Simulation summary

- ordered SnTe₀.₂₅S₀.₇₅ [#2]: r²SCAN+rVV10 formation energy -0.43 eV/atom